Q: What does OFR2 give for Li_Cr in cubic Laves phase Cr2Ta (1 in 16)?
A: The DOS within ~0.4 eV of E_F is 0.820 states/eV per atom.

Q: What does DFT-PBEsol give for Ge_Si^{×} in ordered LaNiGe0.5Si0.5 (No. 99) (24-atom cell)?
A: The DOS within ~0.4 eV of E_F is 0.847 states/eV per atom.

Task: estimate the r²SCAN+SOC result for a neutral Ba vacancy in Ba2Mg17 (R-3m) (38-atom cell).
Answer: DOS within ~0.4 eV of E_F 0.483 states/eV per atom

Q: What does WC give for a neutral In vacancy (site 2 of 2) in In3AlN2P2 (Pmm2) (32-atom cell)?
A: The DOS within ~0.4 eV of E_F is 0.308 states/eV per atom.

Q: What does DFT (LDA) give for V_O^{×} (next to 2 Zr) in Ba3O9TaZr2 (No. 164) (30-atom cell)?
A: The DOS within ~0.4 eV of E_F is 0.257 states/eV per atom.

Task: estimate the DFT-HSE06 result for a neutral C vacancy (site 2 of 3) in monoclinic V6C5 (C2/m) (33-atom cell).
Answer: DOS within ~0.4 eV of E_F 0.385 states/eV per atom

Q: What does optB88-vdW give for Al_Si (site 2 of 2) in Mg2Si (magnesium silicide) (No. 189) (1 in 18)?
A: The DOS within ~0.4 eV of E_F is 0.237 states/eV per atom.

Q: What does TM give for Cu2In2Sb (No. 12)?
A: The DOS within ~0.4 eV of E_F is 0.398 states/eV per atom.

Task: estimate the vdW-DF2 result for InSb3SeTe5 (No. 160).
Answer: DOS within ~0.4 eV of E_F 0.180 states/eV per atom

Task: estimate the DFT-r2SCAN result for AsBa2GaPt6 (No. 166).
Answer: DOS within ~0.4 eV of E_F 0.367 states/eV per atom

Q: What does vdW-DF-C09 give for Cd2Ir2AlSn3 (Cm)?
A: The DOS within ~0.4 eV of E_F is 0.332 states/eV per atom.

Q: What does MS-B86bl give for Si substituting for As in Sc2AsO (R-3m) (1 in 7)?
A: The DOS within ~0.4 eV of E_F is 0.369 states/eV per atom.

Task: estimate the OFR2 result for AgBa2O4 (No. 69).
Answer: DOS within ~0.4 eV of E_F 0.395 states/eV per atom

Task: estimate the optB88-vdW result for Lu_Sc in LaPSc (No. 139) (1 in 10).
Answer: DOS within ~0.4 eV of E_F 1.175 states/eV per atom

Q: What does DFT-HSE06 give for Fe5Ni7Pt4 (No. 47)?
A: The DOS within ~0.4 eV of E_F is 0.246 states/eV per atom, the spin polarization near E_F is -37.54 % and the max. atomic spin moment m_s is 3.601 μB.

Task: estimate the DFT-r2SCAN result for Hf_Zr in PtSi2Zr2 (No. 12) (1 in 14).
Answer: DOS within ~0.4 eV of E_F 0.504 states/eV per atom

Task: estimate the DFT-HSE06 result for Lu substituting for Sn in alpha-Sn (Fd-3m) (12.5% Lu).
Answer: DOS within ~0.4 eV of E_F 0.641 states/eV per atom

Q: What does DFT-PBEsol give for Al_B in AlB2-type molybdenum diboride (1 in 16)?
A: The DOS within ~0.4 eV of E_F is 0.482 states/eV per atom.

Task: estimate the HISS result for Mn_Cu in Cu3Sn (No. 194) (1 in 18).
Answer: DOS within ~0.4 eV of E_F 0.217 states/eV per atom, spin polarization near E_F 2.11 %, total spin magnetic moment of the cell 4.286 μB and max. atomic spin moment m_s 4.424 μB

Q: What does DFT-PBEsol give for V_Sn^{×} (4-fold site) in Au3In3PdSn3 (No. 156) (30-atom cell) (remark: doubtful)?
A: The DOS within ~0.4 eV of E_F is 0.378 states/eV per atom.

Task: estimate the MVS result for V_Hf^{×} (site 4 of 4) in ordered Hf0.875Ti0.125C (No. 123) (32-atom cell).
Answer: DOS within ~0.4 eV of E_F 0.227 states/eV per atom

Q: What does DFT-PBEsol give for V_Y^{×} in SSiY2 (No. 141) (32-atom cell)?
A: The DOS within ~0.4 eV of E_F is 0.412 states/eV per atom.

Task: estimate the DFT-HSE06 result for Ir_Rh in CoRh2Sc4Zn (No. 166) (1 in 8).
Answer: DOS within ~0.4 eV of E_F 0.394 states/eV per atom

Task: estimate the DFT-PBEsol result for Pd_Cr in Cu3Au-type CrPt3 (1 in 8).
Answer: DOS within ~0.4 eV of E_F 1.129 states/eV per atom, spin polarization near E_F 49.76 %, total spin magnetic moment of the cell 16.91 μB and max. atomic spin moment m_s 2.696 μB